Compound & Symmetry & System & Method & Remark & Formation energy per atom [eV per atom] \\
\hline
TaNbCN & No. 187 & 2/2 superlattice & PBEsol & - & -0.82 \\
ordered Cd$_{0.25}$Hg$_{0.25}$Zn$_{0.5}$Te & No. 156 & 2/2 superlattice & LDA & - & -0.31 \\
MoTe$_{2}$ & - & free-standing 2D crystal & PET-MAD-S 1.6 (machine-learned potential) & doubtful: it includes the strain energy of another functional's geometry & -0.29 \\
Ti$_{2}$NbVCr$_{2}$N$_{6}$ & No. 164 & 2/2 superlattice & PBEsol & - & -1.22 \\
ordered Ta$_{0.5}$Nb$_{0.5}$As$_{0.5}$P$_{0.5}$ & No. 6 & 2/2 superlattice & WC & doubtful: it includes the strain energy of another functional's geometry & -0.84 \\
PtSSe & - & free-standing 2D crystal & PET-OMat-S (machine-learned potential) & doubtful: it includes the strain energy of another functional's geometry & -0.37 \\
HfCoNi & No. 74 & 1/1 superlattice & optB88-vdW & doubtful: it includes the strain energy of another functional's geometry & -0.44 \\
Li$_{2}$SrNb$_{2}$O$_{7}$ & No. 139 & - & AM05 & - & -2.73 \\
ZrTaCN & No. 160 & - & r²SCAN & doubtful: it includes the strain energy of another functional's geometry & -1.28 \\
ordered Mg$_{0.25}$Cd$_{0.25}$Zn$_{0.5}$S$_{0.75}$Te$_{0.25}$ & No. 25 & 2/2 superlattice & PBE+D3(BJ) & doubtful: it includes the strain energy of another functional's geometry & -0.80 \\
HfMoC$_{2}$ & No. 164 & - & LDA & doubtful: it includes the strain energy of another functional's geometry & -0.13 \\
ScVSi$_{2}$ & No. 31 & - & r²SCAN & doubtful: it includes the strain energy of another functional's geometry & -0.63 \\